{"formula": "tetragonal CaNiPN(100) surface", "sg": "P4/nmm", "case": "9.0 Å thick film", "xc": "HSEsol", "D(E) averaged from about 0.2 eV below to about 0.2 eV above EF [states/eV per atom]": 0.315}
{"formula": "monoclinic ZrTiSn2S8", "sg": "P2/m", "case": "P on the S site (P_S) (next to 2 Sn and 1 Ti), 1/16 substitution", "xc": "HSE06+D3(BJ)", "D(E) averaged from about 0.4 eV below to about 0.4 eV above EF [states/eV per atom]": 0.149}
{"formula": "MgV2HfO6", "sg": "R3", "case": "Ta substituting for Hf, 1 in 4", "xc": "r²SCAN+D3(BJ)", "remark": "doubtful: it includes the strain energy of another functional's geometry", "energy of substitution [eV]": 2.0}
{"formula": "Ba4Mg2RhCu", "sg": "P-6m2", "case": "neutral Rh-on-Mg antisite (next to 3 Rh), 32-atom cell, from the pure elements", "xc": "r²SCAN+rVV10", "remark": "doubtful", "E_form [eV]": 0.2}
{"formula": "tetragonal TaNb4Mn5(110) surface", "sg": "P4/mmm", "case": "8.6 Å thick film", "xc": "HSE", "remark": "doubtful", "WF [eV]": 4.4}
{"formula": "orthorhombic Zr2NbMoS8", "sg": "Imm2", "xc": "DFT-LDA", "D(E) averaged from about 0.4 eV below to about 0.4 eV above EF [states/eV per atom]": 0.374}
{"formula": "RuIrO4", "sg": "I41md", "case": "(110) surface, 6.7 Å film", "xc": "HSE", "calculated band gap [eV]": 0.0}
{"formula": "trigonal V2Fe(10-10) surface", "sg": "P-3m1", "case": "14.0 Å thick film", "xc": "HISS", "calculated band gap [eV]": 0.0}
{"formula": "HfTiSi", "sg": "Pnma", "case": "neutral Si vacancy, 24-atom cell, from the pure elements", "xc": "HSE", "remark": "doubtful: it includes the strain energy of another functional's geometry", "E_form [eV]": 4.0}
{"formula": "tetragonal Pt9Pd2Sb", "sg": "P4/mmm", "case": "Ag on the Pd site (Ag_Pd), 1/8 substitution", "xc": "GGA-PBEsol", "D(E) averaged from about 0.4 eV below to about 0.4 eV above EF [states/eV per atom]": 1.161}
{"formula": "tetragonal calcium tungstate(101) surface", "case": "14.2 Å thick film", "xc": "r²SCAN", "ionization energy [eV]": 6.4}
{"formula": "monoclinic MnCoP6", "sg": "C2/m", "xc": "HSE", "D(E) averaged from about 0.4 eV below to about 0.4 eV above EF [states/eV per atom]": 0.058, "spin polarization ratio near the Fermi energy [%]": -79.31, "maximum local spin moment [μ_B]": 2.177}
{"formula": "tetragonal Fr4OCl2", "sg": "I4/mmm", "xc": "r²SCAN+D4", "remark": "doubtful", "hole effective mass mh* harmonically averaged over directions [m_e]": 0.860}
{"formula": "tetragonal K2TeCl4I2", "sg": "I4/mmm", "xc": "r²SCAN", "median energy of optical transitions [eV]": 4.930}
{"formula": "BaRhIrSn2", "sg": "P4/nmm", "case": "Ag substituting for Rh, 25% Ag", "xc": "HSEsol", "D(E) averaged from about 0.4 eV below to about 0.4 eV above EF [states/eV per atom]": 0.534}
{"formula": "trigonal KMnSbI6", "sg": "P312", "xc": "GGA-PBEsol", "remark": "doubtful", "hole effective mass mh* harmonically averaged over directions [m_e]": 1.716}
{"formula": "hexagonal TiZn3(0001) surface", "sg": "P6_3/mmc", "case": "4.3 Å thick film", "xc": "vdW-DF-C09", "surface formation energy [J m⁻²]": 1.9}
{"formula": "monoclinic La5Ga2(001) surface", "sg": "C2/c", "case": "8.7 Å thick film", "xc": "mBEEF", "calculated band gap [eV]": 0.0}
{"formula": "Ir2Ni", "sg": "I4/mmm", "case": "(101) surface, 10.4 Å film", "xc": "GGA-PBEsol", "D(E) averaged from about 0.2 eV below to about 0.2 eV above EF [states/eV per atom]": 1.386}
{"formula": "tetragonal Cs4CrTe4(110) surface", "sg": "I-42m", "case": "15.9 Å thick film", "xc": "BEEF-vdW", "ionization energy [eV]": 3.7}
{"formula": "tetragonal V5Sb4(110) surface", "sg": "I4/m", "case": "20.7 Å thick film", "xc": "PET-OMat-S (machine-learned potential)", "surface formation energy [J m⁻²]": 0.5}
{"formula": "tetragonal Rh4Ni(100) surface", "sg": "I4/m", "case": "8.8 Å thick film", "xc": "HSE", "remark": "doubtful: it includes the strain energy of another functional's geometry", "surface formation energy [J m⁻²]": 2.7}
{"formula": "monoclinic MgCd2Zn3Te6", "sg": "Cm", "xc": "EV93", "calculated largest Eg near the Fermi energy [eV]": 1.477, "calculated electronic gap between occupied and empty levels [eV]": 1.477}
{"formula": "Cu2HgSiSeTe3", "sg": "Cm", "xc": "GGA-PBEsol", "enthalpy of formation [eV/atom]": -0.1}
{"formula": "tetragonal HfIr5Al4(110) surface", "sg": "P4/mmm", "case": "8.4 Å thick film", "xc": "BEEF-vdW", "WF [eV]": 5.0}
{"formula": "CaAl2Te4", "sg": "P4/nbm", "case": "(100) surface, 12.0 Å film", "xc": "HSE", "surface formation energy [J m⁻²]": 0.1}
{"formula": "trigonal TiIrSi", "sg": "P31m", "case": "neutral Ti-site vacancy (V_Ti), 27-atom supercell, referenced to the pure elements", "xc": "rev-vdW-DF2", "remark": "doubtful: it includes the strain energy of another functional's geometry", "E_form [eV]": 2.9}
{"formula": "hexagonal ScTiSnN(11-20) surface", "sg": "P6_3mc", "case": "7.9 Å thick film", "xc": "r²SCAN", "D(E) averaged from about 0.2 eV below to about 0.2 eV above EF [states/eV per atom]": 0.569}
{"formula": "Ti4ZnInN2", "sg": "P-6m2", "xc": "HSE", "D(E) averaged from about 0.4 eV below to about 0.4 eV above EF [states/eV per atom]": 0.338}
{"formula": "indium phosphide", "xc": "TPSSh", "calculated largest Eg near the Fermi energy [eV]": 1.264, "calculated electronic gap between occupied and empty levels [eV]": 1.264, "expt.": "band gap 1.34 eV (zincblende, 300 K, direct)"}
{"formula": "Hf5Ru6Sn", "sg": "Immm", "case": "(001) surface, 13.6 Å film", "xc": "r²SCAN", "D(E) averaged from about 0.2 eV below to about 0.2 eV above EF [states/eV per atom]": 0.493}
{"formula": "cubic NbRhSb(110) surface", "sg": "F-43m", "case": "10.9 Å thick film", "xc": "DFT-LDA", "total magnetic moment per atom [μ_B/atom]": 0.0}